Calculated properties

isotropic Eliashberg theory in r²SCAN run on PdAu2 (C2/m) finished: superconducting critical temperature T_c (isotropic Migdal–Eliashberg, r2SCAN) = 0.0 K
HSE06 run on Ag2Se (P4/nmm) finished: computed smallest valence-to-conduction band separation at the same k-point = 2.62 eV, density = 6.16 g/cm³, energy relative to competing phases = -51 meV per atom; vs measured: Ag2Se (P212121): band gap = 0.08 eV (293 K); Ag2Se (orthorhombic, P212121): density = 8.2 g/cm³